We ran r²SCAN on a Si dangling bond (backed by three Si, a centre of the Pb family) with added H near the interface of SiO2/Si0.75Ge0.25(110) strained to Si (0.8 Å deep in Si0.75Ge0.25, measured from interface 2) (remark: one site in one model; a lower structure may be missing; the same calculation in HSE06 missed its lab check) and found that its binding energy (positive if bound) relative to interstitial H 9.5 Å into the Si0.75Ge0.25 (Fermi level at the VBM of Si0.75Ge0.25) is 2.30 eV, its binding energy (positive if bound) relative to interstitial H 9.5 Å into the Si0.75Ge0.25 (Fermi level at mid-gap of Si0.75Ge0.25) is 2.58 eV and its binding energy (positive if bound) relative to interstitial H 9.5 Å into the Si0.75Ge0.25 (Fermi level at the CBM of Si0.75Ge0.25) is 2.31 eV.